Calculated properties

crystal & case & method & remark & result \\
\hline
perovskite YScO3 (100)/tetragonal Ga2Te5 (101) stack & - & r²SCAN+rVV10 & - & work of separation 0.87 J/m²; shortest distance across 1.86 Å; interface dipole -0.89 eV \\
cubic LaAlO3 (110)/tetragonal WSi2 (001) stack, which rearranged & - & r²SCAN+rVV10 & an idealized interface; this method failed its lab check & inverse interface capacitance with frozen ions 0.5 m²/F; added equivalent oxide thickness with frozen ions 0.2 Å \\
Pmn21 Te2SO7(110) on Pbcm PbO(100) & - & r²SCAN+rVV10 & - & work of separation 0.30 J/m²; shortest distance across 3.05 Å; interface dipole 0.75 eV \\
monolayer WSi2N4 on Re(0001) & - & r²SCAN+rVV10 & - & unrelaxed work of separation 0.500 J/m²; spacing 3.181 Å; work function of the contact 5.040 eV; change of vacuum level on adding the sheet -1.284 eV \\
largely disordered Re3Pb deposited on a-ZrO2, with 2 interfacial O atoms per nm² & - & r²SCAN & a learned potential made the glass; this method failed its lab check & effective work function 4.262 eV \\
crystalline TiYC2 deposited on a-ZrO2 & - & r²SCAN & a learned potential made the glass & work function of the parted electrode 3.923 eV; unrelaxed work of separation 3.740 J/m² \\
Cmcm ZrSi2(010) on Pnma Sr3SiO(010) & - & r²SCAN+rVV10 & this method failed a lab check: work of separation & work of separation 1.69 J/m² \\
R-3m NiCl2(0001) on P-3c1 Mg4Ta2O9(0001) & - & r²SCAN+rVV10 with HSE06 band edges & - & valence offset (film less substrate) -1.88 eV; conduction offset (film less substrate) -3.53 eV \\
monoclinic CuAl (11-2)/SiO2 (100) [I-42d] stack & - & r²SCAN+rVV10 & - & shortest distance across 1.73 Å \\
crystalline W3MoN4 deposited on a-HfSiO4, with 4.5 interfacial O atoms per nm² & - & r²SCAN & a learned potential made the glass & work function of the parted electrode 5.564 eV \\
δ-Ni2Si (100)/hexagonal ZrNi3 (10-11) stack & - & r²SCAN+rVV10 & - & work of separation 4.79 J/m²; shortest distance across 2.22 Å; contact potential 0.12 eV \\
tetragonal Co2B (211)/cubic TbHg (100) stack & - & r²SCAN+rVV10 & - & work of separation 3.98 J/m²; shortest distance across 2.57 Å; contact potential 1.59 eV \\
F-43m GaAs(110) on I-42d CuInSe2(110) & - & r²SCAN+rVV10 with HSE06 band edges & this method missed its lab check & conduction offset (film less substrate) 0.81 eV \\
NiAs2 on top of Si (001) & - & r²SCAN & - & interface energy 0.83 J/m² \\
Hf (0001) bonded to YF3 (111) (β-YF3 type) & - & r²SCAN+rVV10 & - & spacing 1.42 Å \\
NiGa on c-BN(110) & - & r²SCAN & - & interface energy 3.70 J/m² \\
fcc Au (111) on an orthorhombic BaSiN2 (010) substrate & - & r²SCAN+rVV10 with HSE06 band edges & this method failed a lab check: a barrier's change between two metals on one substrate & electron barrier 3.71 eV; hole barrier 0.43 eV \\
amorphous ErNbO4 on Si3Ge & - & dielectric-dependent PBE0 & a learned potential made the glass; this method failed its lab check; 4f levels left out & theoretical insulator gap 5.363 eV \\
cubic PtAl (110)/monoclinic BiSe2 (100) stack & - & r²SCAN+rVV10 & this method failed a lab check: work of separation & work of separation 1.71 J/m² \\
1L-GaS/1L-SnSe & - & HSE06 with r²SCAN's spin-orbit shift & - & theoretical lower sheet's gap 1.510 eV; theoretical upper sheet's gap 3.297 eV \\
interfacial boron impurity on silicon lattice sites, PtSi(001) on Si(001) & 0.84 × 10¹⁴ atoms per square centimeter & r²SCAN & another sort of site lies lower; an idealized interface; this method failed its lab check & energy relative to the main interface site (in place of Si, in the interior of PtSi) 1.01 eV \\
AlAs0.9375P0.0625/In0.4375Ga0.5625P on GaAs(001) & - & HSE06 + SOC & - & electron barrier from the first layer into the second 0.093 eV; hole barrier from the first layer into the second -0.125 eV; theoretical first layer's gap 1.987 eV; theoretical second layer's gap 1.955 eV \\
tetragonal TaO2 (100)/rhombohedral HgIn (01-12) stack & - & r²SCAN+rVV10 & - & work of separation 0.55 J/m²; shortest distance across 2.30 Å; contact potential 0.85 eV \\
cubic LaAlO3 (110)/tetragonal MgF2 (110) stack & - & r²SCAN+rVV10 & - & work of separation 1.26 J/m²; shortest distance across 1.83 Å; interface dipole -0.84 eV \\
R-3m Ba3P2O8(0001) on P4/nmm BiOBr(001) & - & r²SCAN+rVV10 & - & work of separation 0.24 J/m²; shortest distance across 3.49 Å; interface dipole -0.42 eV \\
CaSi on top of Si (110), with interfacial Be & - & r²SCAN with HSE06 band edges & this method failed its lab check & electron barrier 0.74 eV; hole barrier 0.38 eV \\
tetragonal Ga2AsP (100) [zincblende (110)]/rhombohedral Ca2PI (10-11) heterojunction & - & r²SCAN+rVV10 with HSE06 band edges & - & valence offset (film less substrate) 0.19 eV; conduction offset (film less substrate) -0.37 eV \\
orthorhombic LiC (101)/cubic CaO (100) heterojunction & - & r²SCAN+rVV10 with HSE06 band edges & - & valence offset (film less substrate) -0.70 eV; conduction offset (film less substrate) -1.37 eV \\
ZrOs on GaN(10-10) & - & r²SCAN & - & interface energy 1.03 J/m² \\
cubic Cu3NbSe4 (110)/tetragonal InGaSb2 (100) [zincblende (110)] heterojunction & - & r²SCAN+rVV10 with HSE06 band edges & - & valence offset (film less substrate) -1.09 eV; conduction offset (film less substrate) 0.94 eV \\
cubic Rb2Se (110)/orthorhombic BiInO3 (100) heterojunction & - & r²SCAN+rVV10 with HSE06 band edges & - & valence offset (film less substrate) 0.57 eV \\
interfacial gallium impurity on silicon lattice sites, CoSi2(110) on Si(110) & 0.8 × 10¹⁴ atoms per square centimeter & r²SCAN & an idealized interface; this method failed its lab check & shift of the electron barrier (doped less clean) 0.05 eV \\